Computed values

According to B3LYP-D4/C-PCM with no outer waters, aqueous [Sb(SO4)(OH)(H2O)2] (seesaw, singlet, ligand bound by 1 sulfuryl O; ligand, in any protonation state: sulfate) has a bond length from Sb to the ligand's sulfuryl O of 2.142 Å, a length of the Sb–O(H) bond of 1.976 Å, a shortest Sb–OH2 bond length of 2.201 Å and a maximum Sb–O(water) bond length of 2.404 Å.